{"compound": "ordered Hf0.5Zr0.5Se2", "space_group": "P-3m1, trigonal", "system": "point defect Sb_Se (site 4 of 4), 12.5% Sb-doped", "method": "LDA", "calculated HOMO-LUMO gap [eV]": 0.000}
{"compound": "SnPtS2Se2", "space_group": "P3m1", "system": "Bi substituting for Pt (site 2 of 2), 16.7% Bi", "method": "LDA", "calculated HOMO-LUMO gap [eV]": 0.000}
{"compound": "BeBr2 (beryllium dibromide)", "space_group": "Ibam, orthorhombic", "system": "point defect V_Br (q = 0), supercell size: 30 atoms", "method": "PBE+D3(BJ)", "calculated HOMO-LUMO gap [eV]": 1.559}
{"compound": "trigonal tellurium", "space_group": "P3221, trigonal", "method": "PBEsol+D3", "calculated HOMO-LUMO gap [eV]": 0.000}